Computed values

the reaction HCOOH* → HCO* + OH* on Ir(211) precovered with 1.6 hfac per nm², 1.82 nm² cell, hfac: hexafluoroacetylacetonate | optB88-vdW//rev-vdW-DF2 (remark: the same calculation in rev-vdW-DF2 missed its lab check on clean surfaces' barriers; the barrier may be too high, as the path starts above the reactants' lowest state) | E_a from the adsorbed reactant: 0.97 eV | E_TS − E(separately adsorbed products): 1.55 eV
HCOOH* → COOH* + H* on Mo(321) already carrying 10.8 × 10¹⁴ F adatoms/cm², 1.11 nm² surface supercell | r2SCAN+rVV10//rev-vdW-DF2 (remark: the same calculation in rev-vdW-DF2 missed its lab check on clean surfaces' barriers) | E_a from the adsorbed reactant: 0.59 eV | change in transition-state energy from the clean surface, with both energies relative to the gas: 1.51 eV
the reaction Ru(C2H5)Cp(CO)2* → Ru(C2H4)Cp(CO)2* + H* on Ru(10-15) precovered with 4.1 C2H5 per nm², 1.69 nm² cell | RPBE//rev-vdW-DF2 (remark: the reactant is unbound in this method, so this means little) | E_a from the adsorbed reactant: 1.23 eV
*COOH → *COH + *O over Rh(100) | rev-vdW-DF2 (remark: this method missed its lab check) | E_a from the adsorbed reactant: 1.04 eV
CH2NC(CH3)NCH(ads) → CHNC(CH3)NCH(ads) + H(ads) on RuAl(110) with mixed Al/Ru termination | RPBE//rev-vdW-DF2 | E_a from the adsorbed reactant: 0.24 eV
reaction Mo((CH3)3CN)2(N(CH3)2)2* → Mo((CH3)3CN)2(CH3NCH2)(N(CH3)2)* + H* on Si-terminated tetragonal MoSi2(112) precovered with 1.8 (CH3)3CN per nm², 1.65 nm² surface supercell | RPBE//rev-vdW-DF2 (remark: the surface itself rearranges; the barrier may be far too high, as the path may not begin at the reactant's lowest pose; only an estimate, as no saddle converged; the reactant is unbound in this method, so this means little) | E_a from the adsorbed reactant: 0.76 eV